Task: estimate the r²SCAN result for the (110) LaZnSi surface [No. 109] (7.5-Å-thick slab).
Answer: γ_surf 1.17 J/m2

Q: What does HSE12 give for the (110) surface of MnPd3Al4 [P4/mmm] (6.3 Å film) (remark: doubtful: it includes the strain energy of another functional's geometry)?
A: The γ_surf is 1.21 J/m2.

Q: What does PBEsol give for the (010) ScAgTe2O8 surface [No. 65] (10.7-Å-thick slab)?
A: The γ_surf is 0.27 J/m2.

Task: estimate the r2SCAN+D4 result for the (110) surface of AuAlS2 [P2/c] (6.3 Å film).
Answer: γ_surf 0.62 J/m2

Q: What does r²SCAN give for the (11-20) CdHg3ZnTe5 surface [No. 160] (6.8-Å-thick slab)?
A: The γ_surf is 0.20 J/m2.

Task: estimate the HSE06 result for the (100) CaAl2Se4 surface [No. 97] (3.7-Å-thick slab).
Answer: γ_surf 0.17 J/m2

Q: What does HSE06 give for the (11-20) ScCuIn surface [No. 194] (9.0-Å-thick slab) (remark: doubtful: it includes the strain energy of another functional's geometry)?
A: The γ_surf is 1.38 J/m2.

Task: estimate the HSE06 result for the (11-20) WMoAl2N4 surface [No. 156] (6.0-Å-thick slab) (remark: doubtful: it includes the strain energy of another functional's geometry).
Answer: γ_surf 1.50 J/m2

Task: estimate the MACE-MPA-0 (machine-learned potential) result for the (010) ZnTiO3 surface [No. 36] (13.7-Å-thick slab).
Answer: γ_surf 0.44 J/m2

Task: estimate the PET-MAD-S 1.6 (machine-learned potential) result for the (110) surface of SrPbSe2 [P4/mmm] (18.4 Å film).
Answer: γ_surf 0.32 J/m2

Task: estimate the r2SCAN+SOC result for the (110) Y3PdZn2 surface [No. 123] (9.9-Å-thick slab).
Answer: γ_surf 1.16 J/m2

Q: What does HISS give for the (11-20) surface of Ru3Ni [P-6m2] (6.7 Å film) (remark: doubtful: it includes the strain energy of another functional's geometry)?
A: The γ_surf is 3.39 J/m2.

Task: estimate the optB88-vdW result for the (10-10) Y3Ir2AgIn3 surface [No. 189] (19.7-Å-thick slab) (remark: doubtful: it includes the strain energy of another functional's geometry).
Answer: γ_surf 1.37 J/m2

Task: estimate the SevenNet-l3i5 (machine-learned potential) result for the (100) surface of BaAuNiSn2 [P4/nmm] (9.4 Å film).
Answer: γ_surf 0.44 J/m2

Q: What does optB88-vdW give for the (11-20) surface of SrIrCuZn [R3m] (4.3 Å film) (remark: doubtful: it includes the strain energy of another functional's geometry)?
A: The γ_surf is 1.08 J/m2.

Task: estimate the WC result for the (100) BaAg2Zn2 surface [No. 139] (9.4-Å-thick slab).
Answer: γ_surf 0.94 J/m2

Task: estimate the HSE06 result for the (110) RhNi4Cu4 surface [No. 139] (10.7-Å-thick slab) (remark: doubtful: it includes the strain energy of another functional's geometry).
Answer: γ_surf 0.60 J/m2

Task: estimate the HSE06 result for the (110) surface of KNaPdSe2 [Cmc21] (10.7 Å film) (remark: doubtful: it includes the strain energy of another functional's geometry).
Answer: γ_surf 0.82 J/m2

Q: What does vdW-DF-C09 give for the (100) SrAg5In surface [No. 119] (7.2-Å-thick slab) (remark: doubtful: it includes the strain energy of another functional's geometry)?
A: The γ_surf is 1.18 J/m2.

Q: What does r²SCAN give for the (11-20) LaHfGe3 surface [No. 194] (6.4-Å-thick slab)?
A: The γ_surf is 1.35 J/m2.

Task: estimate the HSE03 result for the (11-20) Y2NiAs2 surface [No. 194] (8.1-Å-thick slab) (remark: doubtful: it includes the strain energy of another functional's geometry).
Answer: γ_surf 1.37 J/m2

Task: estimate the HSE06 result for the (100) stannite CuZn2InS4 surface [No. 121] (10.8-Å-thick slab) (remark: doubtful: it includes the strain energy of another functional's geometry).
Answer: γ_surf 0.98 J/m2

Task: estimate the MEAM (force field) result for the (10-10) NiCu5 surface [No. 164] (4.3-Å-thick slab).
Answer: γ_surf 1.41 J/m2

Q: What does r2SCAN+D3(BJ) give for the (100) KCaBrI2 surface [No. 11] (17.5-Å-thick slab) (remark: doubtful: it includes the strain energy of another functional's geometry)?
A: The γ_surf is 0.25 J/m2.